First-principles data

compound; functional; remark; result
Fe(110) on Zr-ended Zr2SnC(0001) (211 MAX structure); r2SCAN+rVV10; -; "interfacial cleavage energy 4.35 J/m²; work of adhesion W_ad (at most 2γ_metal) 4.35 J/m²; Young's contact angle 58 °; equilibrium interface separation d_eq 2.45 Å"
GaN(0001)/Zr₃Au interface; r2SCAN with HSE06 band edges; this method failed its lab check; "Schottky barrier height for electrons 1.67 eV; Schottky barrier height for holes 1.48 eV"